{"formula": "bare Ru(0001)", "case": "reaction AlMe3 → AlCH3* + CH3* + CH3* (in which further bonds part too; AlMe3 = trimethylaluminium), 1.01 nm² cell, gas at 10 Pa", "xc": "transition-state theory on r²SCAN+rVV10", "remark": "this method missed its lab check on sticking probabilities; an upper limit; no saddle was found", "lg of the reactive collision probability at the surface at 250 °C": 0.0}
{"formula": "the gas-phase ion-pair formation e⁻ + TaCl5(C2H4) → TaCl5⁻ + C2H4⁺ + e⁻", "xc": "PBE0-D3(BJ)//ωB97X-D3(BJ)", "remark": "not checked against measurements", "thermodynamic energy threshold E_thr at 0 K [eV]": 8.02}
{"formula": "gas-phase reaction Pt(CO)3(NMe3) → Pt(CO)2(NMe3) + CO", "xc": "r²SCAN-D4//PBE0-D3(BJ)", "remark": "not checked against measurements", "bond dissociation enthalpy at 298 K [kJ mol⁻¹]": 87.1}
{"formula": "gas-phase reaction CrO2Cl2 + NH3 → CrO2Cl(NH2) + HCl", "xc": "PBE0-D3(BJ)", "magnitude of the imaginary vibrational frequency at the first-order saddle point [1/cm]": 498, "TS N-H bond distance (cleaving bond) [Å]": 1.191, "TS Cr-Cl bond distance (cleaving bond) [Å]": 3.222, "d(Cl-H) of the forming bond in the transition state [Å]": 1.626, "d(Cr-N) of the forming bond in the transition state [Å]": 1.931}
{"formula": "AlN (wurtzite), Y content 33.3% of cation sites", "case": "(0001) film, biaxial strain ε = 0%, one quasi-random cation arrangement in an Al₃₂Y₁₆N₄₈ cell", "xc": "DFT (PBEsol)", "remark": "not checked against measurements", "stiffened longitudinal acoustic velocity along c [km s⁻¹]": 7.77}
{"formula": "the gas-phase reaction CrO2F2 → CrO2F + F", "xc": "ωB97M-V//PBE0-D3(BJ)", "bond dissociation enthalpy at 298 K [kJ mol⁻¹]": 395.7, "ΔG (298 K, 1 bar) [kJ mol⁻¹]": 348, "ΔG (500 K, 1 bar) [kJ mol⁻¹]": 316, "ΔG (700 K, 1 bar) [kJ mol⁻¹]": 284}
{"formula": "neutral Si atom interacting with a neutral Ru atom in vacuum", "case": "lowest-lying state found, central collision (b = 0), energy in the centre-of-mass frame", "xc": "scalar-relativistic Hartree-Fock", "remark": "not checked against measurements", "closest-approach distance at 1000 eV [Å]": 0.525, "closest-approach distance at 3000 eV [Å]": 0.3553}
{"formula": "Cu(111) (clean surface)", "case": "C atom (in C5CrO5; bonded to O and Cr) of reacted Cr(CO)6 (split into C5CrO5 (on Cu) and CO (on Cu)), at a coverage of 1.14/nm²", "xc": "PBEsol ΔSCF on r²SCAN+rVV10 geometries", "remark": "not checked against measurements; other products may be lower; a charge-transfer final state, so the main line may lie higher", "C 1s CLS with the bare substrate's work function added, vs. gaseous Cr(CO)₆ (C site bonded to O and Cr) [eV]": -2.54}
{"formula": "gas-phase reaction Mo(N(CH3)2)4 + HOSiH2OSiH2OH → Mo(OSiH2OSiH2OH)(N(CH3)2)3 + HN(CH3)2", "case": "second reactant: a molecular model of a pair of neighbouring silanols; surface modeled: silica", "xc": "ωB97M-V//ωB97X-D3(BJ)", "remark": "not checked against measurements", "298 K reaction enthalpy [kJ mol⁻¹]": -58.4, "reaction free energy ΔG at 100 °C and 1 bar [kJ mol⁻¹]": -49.8, "reaction free energy ΔG at 200 °C and 1 bar [kJ mol⁻¹]": -47.5, "reaction free energy ΔG at 300 °C and 1 bar [kJ mol⁻¹]": -45.1, "reaction free energy ΔG at 400 °C and 1 bar [kJ mol⁻¹]": -42.6}
{"formula": "OsCp2 adsorbed on hydroxylated α-Al2O3(0001), with 15.3 bridging OH per nm²", "case": "adsorbed as the whole molecule, 0.73 per square nanometre", "xc": "RPBE-D3//r²SCAN+rVV10", "remark": "not checked against measurements", "binding energy to the surface (negative if bound) [eV]": -0.90}
{"formula": "hydroxylated monoclinic ZrO2(-111), with 4.5 bridging OH per nm²", "case": "HfCl4 adsorbed on a full inhibitor layer of (dimethylamino)trimethylsilane (bound by SiMe3(NMe2) + H* → SiC3H9* + C2H7N; 3.0 per nm²), 1.33 nm² cell", "xc": "optB88-vdW//r²SCAN+rVV10", "remark": "not checked against measurements", "molecular E_ads, negative for exothermic adsorption [eV]": -0.46}
{"formula": "the gas-phase dissociation TaPhF4 → TaF4 + Ph", "xc": "PBE0-D3(BJ)//ωB97X-D3(BJ)", "remark": "not checked against measurements", "bond dissociation energy at 0 K [eV]": 3.44}
{"formula": "gas-phase dissociative ionization e⁻ + ZrCpMe2 → ZrMe2 + Cp⁺ + 2 e⁻", "xc": "CCSD(T)//ωB97X-D3(BJ)", "remark": "not checked against measurements; a ground state's spin is unsure", "thermodynamic energy threshold E_thr at 0 K [eV]": 13.15}
{"formula": "Ni₂In₃", "sg": "P3̄m1, no. 164", "xc": "r2SCAN meta-GGA", "remark": "not checked against measurements", "percentage Ni s character of the projected density of states at the Fermi level [%]": 2, "Ni p-state weight in the summed PDOS at EF [%]": 3, "Ni d contribution to the projected density of states at the Fermi level [%]": 50, "percentage In s character of the projected density of states at the Fermi level [%]": 6, "In p-state weight in the summed PDOS at EF [%]": 38, "In d contribution to the projected density of states at the Fermi level [%]": 1}
{"formula": "monoclinic HfO₂(010) film with W(110) top and bottom electrodes and 5.6 × 10¹⁴ cm⁻² of extra oxygen", "case": "W atom (bonded to 1 O at 2.17 Å and 10 W at 2.68 to 3.21 Å; bonded to the added O; 4.4 Å into the electrode from the electrode's outer plane) at interstitial O (3.5 Å into the electrode from the electrode's outer plane) in a stack", "xc": "LAK ΔSCF on r²SCAN geometries", "remark": "atoms' shifts narrowly missed their lab check; one small model of the interface", "Fermi-level-referenced W 4f7/2 binding energy (calibrated with one measured line) [eV]": 31.45, "W 4f core-electron binding energy (CEBE) minus its mean inside the electrode without the defect [eV]": 0.29}
{"formula": "half-monolayer (2×1) phase of O in triply coordinated sites on Mo(110)", "case": "Cl atom (bonded to 3 Mo of the surface) of reacted BCl3 (split into BCl2 (on Mo and O) and Cl (on Mo)), at a coverage of 0.89/nm²", "xc": "r²SCAN+rVV10", "remark": "other products may be lower", "min. Cl-Mo bond length (to surface) [Å]": 2.48, "longest adsorbate–surface Cl–Mo bond [Å]": 2.66, "height h above the top non-H atom of the adsorbate-free slab [Å]": 0.8}
{"formula": "non-crystalline HfO₂ with 6.7 surface OH groups per square nanometer", "case": "reaction O-H* + HfCp(NMe2)3 → O-Hf(C5H5)(NMe2)2* + HNMe2 (HfCp(NMe2)3 = (cyclopentadienyl)tris(dimethylamido)hafnium) at a full inhibitor layer of 3-hexyne (bound by hexyne + H* → C6H11*; 2.5 per nm²), less one molecule per cell,, 1.19 nm² surface unit cell", "xc": "optB88-vdW//r²SCAN+rVV10", "remark": "not checked against measurements; a spectator ligand has slipped on or left its metal; one patch of a glass that a learned potential made", "adsorbed-product state energy with respect to the isolated reactants [eV]": -1.29}
{"formula": "Ti-substituted wurtzite ZnO (cation-site fraction 2.08%) with compensating cation vacancies (cation-site fraction 2.08%)", "case": "stress-free, Zn₄₆TiO₄₈ SQS supercell, one configuration", "xc": "DFT (PBEsol)", "remark": "not checked against measurements", "clamped static relative permittivity perpendicular to the c axis": 10.10, "εzz (static, z ∥ c) at constant strain": 11.19}
{"formula": "neutral Te atom interacting with a neutral Bi atom in vacuum", "case": "lowest electronic state found, relative to the separated-atom limit", "xc": "scalar-relativistic Hartree-Fock", "remark": "not checked against measurements; lacks spin-orbit coupling, which matters here", "E_int at R = 1.2 Å [eV]": 166.7, "E_int at R = 1.3 Å [eV]": 111.3, "E_int at R = 1.4 Å [eV]": 75.35, "E_int at R = 1.5 Å [eV]": 51.45, "E_int at R = 1.6 Å [eV]": 35.16, "E_int at R = 1.8 Å [eV]": 15.95}
{"formula": "Ir(111) (clean surface)", "case": "surface Ir atom (bonded to 9 Ir, and to Cl of the adsorbate; 0.1 Å above the adsorbate-free surface's top heavy atom; one of 2 alike) beside intact adsorbed TiCl4, at a coverage of 0.98/nm²", "xc": "r²SCAN on r²SCAN+rVV10 geometries", "net Bader charge of the iridium atom in the ground state [e]": 0.07, "atoms-in-molecules (AIM) charge on Ir with the core vacancy present and its charge counted [e]": -0.09}
{"formula": "rhodium thermal ALD on the Rh(111) surface by alternating RhH(CO)₄ and O₃ pulses", "case": "doses: 10 Pa for 2 s then 100 Pa for 10 s, with 5 s purges", "xc": "a mean-field microkinetic model on rev-vdW-DF2 (worse than guessing on published processes)", "remark": "this model missed its lab check; the model has no sink for the precursor's carbon, so any that stays limits growth; rests on which adsorbates are assumed to crowd each other; the precursor may go on decomposing, so the real window may end far lower; the film may be impure", "lowest deposition temperature within the ALD window, scanned from 50 to 400 °C [°C]": 50}
{"formula": "gaseous InCpMe", "case": "name: (cyclopentadienyl)(methyl)indium", "xc": "binary-encounter-Bethe (BEB) theory on Hartree-Fock orbitals with an ωB97M-V threshold", "remark": "not checked against measurements", "Maxwellian electron-impact ionization rate coefficient at Te = 2 eV [m³/s]": 1.4e-15, "Maxwellian electron-impact ionization rate coefficient at Te = 3 eV [m³/s]": 7.4e-15, "Maxwellian electron-impact ionization rate coefficient at Te = 5 eV [m³/s]": 3.5e-14, "Maxwellian electron-impact ionization rate coefficient at Te = 10 eV [m³/s]": 1.5e-13}
{"formula": "Ga₂O₃ (amorphous)", "case": "Ga atom (bonded to 4 O at 1.85 to 1.93 Å), pristine structure from quench run 3", "xc": "LAK on r²SCAN geometries", "remark": "such values missed their lab check; a learned potential made the glass", "nuclear quadrupole coupling constant C_Q of ⁷¹Ga [MHz]": 24.7}
{"formula": "oxygen interstitial in a-InGaZnO₄", "case": "in the -1 charge state, O bonding to Ga, Ga and In at 1.97, 2.06 and 2.23 Å, respectively", "xc": "r2SCAN meta-GGA", "remark": "a learned potential made the glass", "q_Bader of that O [e]": -1.15}
{"formula": "polar Pca2₁ phase of HfO₂ with 6.25 cat.% Gd and compensating vacancies on 1.56% of O sites", "case": "(111) film, biaxial strain ε = 0%, one quasi-random cation arrangement in a Hf₃₀Gd₂O₆₃ cell", "xc": "r²SCAN+rVV10", "remark": "not checked against measurements; 4f levels left out", "calculated bandgap (counting any defect levels) [eV]": 3.8}
{"formula": "EtSH adsorbed on bare bixbyite Y2O3(111)", "case": "coverage 0.52 per nm², reacted: split into C2H5S (on Y) and H (on O), 1 S-H bond opened", "xc": "ωB97M-V//r²SCAN+rVV10", "remark": "not checked against measurements; other products may be lower", "reactive adsorption energy from the gas (negative if exothermic) [eV]": -2.88}
{"formula": "Si–N bond cleavage in Si(NH₂)₂F-NHSiH₃ (silicon nitride cluster model) via acid hydrolysis with aqueous H₃O⁺", "case": "no further explicit waters, etchant at 1 mol/L, associative path", "xc": "r²SCAN-D4/SMD//B3LYP-D4", "remark": "this method missed its lab check; with so few waters the separated reactants lie too high, so the etchant seems too reactive", "G_rel of the product complex (25 °C, reference: infinitely separated reactants) [kJ mol⁻¹]": -97.2}
{"formula": "dissociative electron capture by gaseous GeBr₂I to give GeBr₂⁻ and atomic iodine", "xc": "B2GP-PLYP-D3(BJ)//ωB97X-D3(BJ)", "remark": "not checked against measurements", "thermodynamic energy threshold E_thr at 0 K [eV]": -0.66}
{"formula": "dissociative electron capture by gaseous WO(NH₂) to give W(NH₂)⁻ and atomic oxygen", "xc": "ωB97M-V//ωB97X-D3(BJ)", "remark": "not checked against measurements", "thermodynamic energy threshold E_thr at 0 K [eV]": 6.66}
{"formula": "SiO₂(101) (α-cristobalite, single SiOH: 4.9 nm⁻²)", "case": "O atom (in C9H23Al2O2; bonded to C and 2 Al; one of 2 alike) of the adsorbed product of the step O-SiMe3* + [AlMe2(OiPr)]2 → O-Al2Me3(OiPr)2* + SiMe4 (earlier: SiMe3(NMe2) binds at O-H and loses NMe2 as HNMe2), at a coverage of 0.61/nm²", "xc": "r²SCAN on r²SCAN+rVV10 geometries", "remark": "the product may have lower forms", "net Bader charge of the oxygen atom in the ground state [e]": -1.46, "atoms-in-molecules (AIM) charge on O with the core vacancy present and its charge counted [e]": -0.84, "number of electrons gained by the adsorbate on core-hole formation from Bader analysis, which overestimates the charge transfer": 0.07}
{"formula": "the reaction Al(CH3CH(CH3)O)(N(CH3)2)2* → Al(CH3CH(CH3)O)(N(CH3)2)* + N(CH3)2* on Al-terminated Al3Ti(110)", "xc": "optB88-vdW//rev-vdW-DF2", "remark": "the same calculation in rev-vdW-DF2 missed its lab check", "activation energy from the adsorbed reactant [eV]": 0.66, "ETS relative to the gas-phase reactant [eV]": -2.41}
{"formula": "wz-AlN with V_N at the 180° DW on (213̄0)", "case": "IDB* with kinks every 2½ cells, wall stepping by motion of these kinks, +4% biaxial strain perpendicular to the polar axis, charge state +1, one defect per 83 Å² of wall area", "xc": "LDA on r²SCAN+rVV10 geometries", "remark": "not checked against measurements; uncorrected for its images' field, which can attract the wall", "barrier to the wall stepping through the defect in the more favorable direction [eV]": 0.313, "Eb (wall step through the defect, harder direction) [eV]": 0.315, "ΔE_barrier for the DW to pass the defect, overall, easier direction [eV]": 0.747, "Ea for domain-wall motion past the defect (overall, hard direction) [eV]": 0.761}